{"compound": "HfZr2Ti3Al6", "space_group": "C2/m", "method": "r2SCAN", "mean Hf–neighbor distance (12 nearest neighbors) [Å]": 2.912, "mean Zr–neighbor distance (12 nearest neighbors) [Å]": 2.922}
{"compound": "Hf2ZrIn9", "space_group": "Fmmm", "method": "r2SCAN", "mean Hf–neighbor distance (12 nearest neighbors) [Å]": 3.165}